DFT results

| formula | space group | case | method | remark | result |
|---|---|---|---|---|---|
| YSc2AlN4 | C2/m | +1% biaxial strain in the (010) plane | PBEsol | doubtful: the gap is so narrow that the bands may be inverted | mh* (harmonic average over directions) 0.396 mₑ |
| orthorhombic In2Al3PAs4 | Imm2 | biaxial ε∥ = +2%, (001) plane | GW (G0W0@HSE06) | - | calculated energy gap 2.0 eV |
| orthorhombic SnBrI | Pnma | same cell size and shape as SnClI | HSE06 | - | calculated energy gap 2.7 eV |
| triclinic CsB3S5 | P1 | -1.5% uniaxial deformation along [100] | HSE06 | - | calculated energy gap 3.5 eV |
| orthorhombic In2Al2NP3 | Pmm2 | - | GFN1-xTB (tight binding) | - | atomic volume 21 Å³ per atom |
| monoclinic Na2YSbTe4 | P2/m | - | r2SCAN-L | doubtful | conduction-band effective mass 0.22 mₑ |
| tetragonal Ba2Na3Se2Te2 | I4/mmm | - | HSE06 | doubtful: it includes the strain energy of another functional's geometry | formation energy from the elements -1.2 eV per atom |
| hexagonal Mn4HgGaC2 | P-6m2 | FM | PBEsol | - | atomic volume 12 Å³ per atom |